formula & symmetry & method & result \\
\hline
Heusler Ru2ZrSn & - & r2SCAN & square root of the per-axis mean-square displacement (MSD) of Ru at 298 K 0.056 angstrom; square root of the per-axis mean-square displacement (MSD) of Zr at 298 K 0.056 angstrom; square root of the per-axis mean-square displacement (MSD) of Sn at 298 K 0.058 angstrom \\
triclinic KFeH4P4O14 & P-1, #2 & r²SCAN+U+rVV10 & square root of the per-axis mean-square displacement (MSD) of K at 298 K 0.142 angstrom; square root of the per-axis mean-square displacement (MSD) of Fe at 298 K 0.086 angstrom; square root of the per-axis mean-square displacement (MSD) of H at 298 K 0.155 angstrom; square root of the per-axis mean-square displacement (MSD) of P at 298 K 0.089 angstrom; square root of the per-axis mean-square displacement (MSD) of O at 298 K 0.116 angstrom \\
Sr2P2TeO9 & P-1 & r2SCAN & square root of the per-axis mean-square displacement (MSD) of Sr at 298 K 0.101 angstrom; square root of the per-axis mean-square displacement (MSD) of P at 298 K 0.083 angstrom; square root of the per-axis mean-square displacement (MSD) of Te at 298 K 0.080 angstrom; square root of the per-axis mean-square displacement (MSD) of O at 298 K 0.109 angstrom \\
orthorhombic C6H14Cl4N4 & Pnnm, #58 & r²SCAN+rVV10 & square root of the per-axis mean-square displacement (MSD) of C at 298 K 0.127 angstrom; square root of the per-axis mean-square displacement (MSD) of H at 298 K 0.189 angstrom; square root of the per-axis mean-square displacement (MSD) of N at 298 K 0.133 angstrom; square root of the per-axis mean-square displacement (MSD) of Cl at 298 K 0.157 angstrom \\
La5Ru3Al2 & I213 & r2SCAN & square root of the per-axis mean-square displacement (MSD) of La at 298 K 0.107 angstrom; square root of the per-axis mean-square displacement (MSD) of Ru at 298 K 0.115 angstrom; square root of the per-axis mean-square displacement (MSD) of Al at 298 K 0.100 angstrom \\
rhombohedral TlErTe2 & R-3m, #166 & r²SCAN+rVV10 & square root of the per-axis mean-square displacement (MSD) of Tl at 298 K 0.150 angstrom; square root of the per-axis mean-square displacement (MSD) of Er at 298 K 0.100 angstrom; square root of the per-axis mean-square displacement (MSD) of Te at 298 K 0.101 angstrom \\
cubic TiCr2 & Fd-3m, #227 & r2SCAN & square root of the per-axis mean-square displacement (MSD) of Ti at 298 K 0.064 angstrom; square root of the per-axis mean-square displacement (MSD) of Cr at 298 K 0.061 angstrom \\
Gd2O3 & R-3c & r2SCAN & square root of the per-axis mean-square displacement (MSD) of Gd at 298 K 0.069 angstrom; square root of the per-axis mean-square displacement (MSD) of O at 298 K 0.084 angstrom \\
orthorhombic ZnCoPdO4 & Imma, #74 & r²SCAN+U & square root of the per-axis mean-square displacement (MSD) of Zn at 298 K 0.078 angstrom; square root of the per-axis mean-square displacement (MSD) of Co at 298 K 0.072 angstrom; square root of the per-axis mean-square displacement (MSD) of Pd at 298 K 0.056 angstrom; square root of the per-axis mean-square displacement (MSD) of O at 298 K 0.074 angstrom \\
rhombohedral Ba4NiO6 & R-3c, #167 & r²SCAN+U & square root of the per-axis mean-square displacement (MSD) of Ba at 298 K 0.090 angstrom; square root of the per-axis mean-square displacement (MSD) of Ni at 298 K 0.067 angstrom; square root of the per-axis mean-square displacement (MSD) of O at 298 K 0.092 angstrom \\
CsCl-type cesium iodide & - & r²SCAN+rVV10 & square root of the per-axis mean-square displacement (MSD) of Cs at 298 K 0.169 angstrom; square root of the per-axis mean-square displacement (MSD) of I at 298 K 0.158 angstrom \\
orthorhombic CuScZrS4 & Imma, #74 & r2SCAN & square root of the per-axis mean-square displacement (MSD) of Cu at 298 K 0.106 angstrom; square root of the per-axis mean-square displacement (MSD) of Sc at 298 K 0.089 angstrom; square root of the per-axis mean-square displacement (MSD) of Zr at 298 K 0.088 angstrom; square root of the per-axis mean-square displacement (MSD) of S at 298 K 0.086 angstrom \\
orthorhombic Ni3P (trinickel phosphide) & Cmcm, #63 & r2SCAN & square root of the per-axis mean-square displacement (MSD) of Ni at 298 K 0.072 angstrom; square root of the per-axis mean-square displacement (MSD) of P at 298 K 0.067 angstrom \\
LaScSi & I4/mmm & r2SCAN & square root of the per-axis mean-square displacement (MSD) of La at 298 K 0.085 angstrom; square root of the per-axis mean-square displacement (MSD) of Sc at 298 K 0.097 angstrom; square root of the per-axis mean-square displacement (MSD) of Si at 298 K 0.088 angstrom \\
hexagonal Zr2Fe3Si & P63/mmc, #194 & r2SCAN & square root of the per-axis mean-square displacement (MSD) of Zr at 298 K 0.064 angstrom; square root of the per-axis mean-square displacement (MSD) of Fe at 298 K 0.061 angstrom; square root of the per-axis mean-square displacement (MSD) of Si at 298 K 0.067 angstrom \\
cubic Co7Ir & Fm-3m, #225 & r2SCAN & square root of the per-axis mean-square displacement (MSD) of Co at 298 K 0.066 angstrom; square root of the per-axis mean-square displacement (MSD) of Ir at 298 K 0.053 angstrom \\
trigonal SrCa2Sb2 & P-3m1, #164 & r²SCAN+rVV10 & square root of the per-axis mean-square displacement (MSD) of Sr at 298 K 0.118 angstrom; square root of the per-axis mean-square displacement (MSD) of Ca at 298 K 0.117 angstrom; square root of the per-axis mean-square displacement (MSD) of Sb at 298 K 0.109 angstrom \\
monoclinic Ba2SiTe2Se2 & P21/m, #11 & r²SCAN+rVV10 & square root of the per-axis mean-square displacement (MSD) of Ba at 298 K 0.125 angstrom; square root of the per-axis mean-square displacement (MSD) of Si at 298 K 0.110 angstrom; square root of the per-axis mean-square displacement (MSD) of Te at 298 K 0.131 angstrom; square root of the per-axis mean-square displacement (MSD) of Se at 298 K 0.119 angstrom \\
tetragonal SrAu2Si2 & I4/mmm, #139 & r2SCAN & square root of the per-axis mean-square displacement (MSD) of Sr at 298 K 0.086 angstrom; square root of the per-axis mean-square displacement (MSD) of Au at 298 K 0.107 angstrom; square root of the per-axis mean-square displacement (MSD) of Si at 298 K 0.089 angstrom \\
clinopyroxene CaZnGe2O6 & C2/c & r2SCAN & square root of the per-axis mean-square displacement (MSD) of Ca at 298 K 0.086 angstrom; square root of the per-axis mean-square displacement (MSD) of Zn at 298 K 0.081 angstrom; square root of the per-axis mean-square displacement (MSD) of Ge at 298 K 0.068 angstrom; square root of the per-axis mean-square displacement (MSD) of O at 298 K 0.087 angstrom \\
NaCl-type lutetium bismuthide & - & r²SCAN+rVV10 & square root of the per-axis mean-square displacement (MSD) of Lu at 298 K 0.096 angstrom; square root of the per-axis mean-square displacement (MSD) of Bi at 298 K 0.088 angstrom \\
geikielite (magnesium metatitanate) & - & r2SCAN & square root of the per-axis mean-square displacement (MSD) of Mg at 298 K 0.072 angstrom; square root of the per-axis mean-square displacement (MSD) of Ti at 298 K 0.061 angstrom; square root of the per-axis mean-square displacement (MSD) of O at 298 K 0.070 angstrom \\
rhombohedral ScAsO3 & R3m, #160 & r2SCAN & square root of the per-axis mean-square displacement (MSD) of Sc at 298 K 0.082 angstrom; square root of the per-axis mean-square displacement (MSD) of As at 298 K 0.092 angstrom; square root of the per-axis mean-square displacement (MSD) of O at 298 K 0.103 angstrom \\
Na2AgP2O7 & C2/c & r2SCAN & square root of the per-axis mean-square displacement (MSD) of Na at 298 K 0.118 angstrom; square root of the per-axis mean-square displacement (MSD) of Ag at 298 K 0.111 angstrom; square root of the per-axis mean-square displacement (MSD) of P at 298 K 0.089 angstrom; square root of the per-axis mean-square displacement (MSD) of O at 298 K 0.117 angstrom \\